Computed values

CsCl-type PdMg (space group Pm-3m)
functional: DFT (PBE)
density of states within about 0.2 eV of the Fermi energy: 0.429 states/eV per atom
orientationally averaged unscreened plasma frequency: 7.504 eV
orientation-averaged ρλ product: 8.250 10⁻¹⁶ Ω m²

B2 AuMg
functional: optB88-vdW
density of states within about 0.2 eV of the Fermi energy: 0.270 states/eV per atom
Fermi-surface average of v<sub>F</sub>: 13.42 10⁵ m/s

L12 Pd<sub>3</sub>Au
functional: DFT (PBE)
density of states within about 0.2 eV of the Fermi energy: 1.289 states/eV per atom
Fermi-surface average of v<sub>F</sub>: 2.843 10⁵ m/s

HfTi<sub>2</sub>C<sub>3</sub> (space group I4/mmm, tetragonal)
functional: LDA (VWN)
density of states within about 0.2 eV of the Fermi energy: 0.143 states/eV per atom

rocksalt ScS (space group Fm-3m, cubic), under 2.5 GPa
functional: TPSS
density of states within about 0.2 eV of the Fermi energy: 0.504 states/eV per atom
Fermi-surface average of v<sub>F</sub>: 7.566 10⁵ m/s

C15 CaIr2 (space group Fd-3m)
functional: DFT (PBE)
density of states within about 0.2 eV of the Fermi energy: 0.979 states/eV per atom

TiHfC2 (space group I41/amd), on the lattice of TiTaC2
functional: r2SCAN meta-GGA
density of states within about 0.2 eV of the Fermi energy: 0.122 states/eV per atom

Zr3Al (space group Pm-3m), at 2 GPa
functional: DFT (PBE)
density of states within about 0.2 eV of the Fermi energy: 0.735 states/eV per atom
Fermi-surface average of v<sub>F</sub>: 3.304 10⁵ m/s